First-principles data

PbTiScNaO6 [R3]
functional: Hartree-Fock
remark: doubtful: it includes the strain energy of another functional's geometry
energy of mixing from NaScPb2O6 and NaScTi2O6 in the R3 structure: -4.644 meV/atom